Calculations on Zr3Ru3Ir3Al2In [Imm2] with r2SCAN yield a highest Γ-point phonon frequency of the simulation cell of 312.5 1/cm and an energy of mixing ΔE_mix (reference states: ZrRuIrAl and ZrRuIrIn, both in space group F-43m) of 4.705 meV per atom. With r2SCAN, we obtain for YRhCoP2 [I-4m2] (remark: not the ground state) a V/N of 14.8 Å^3/atom.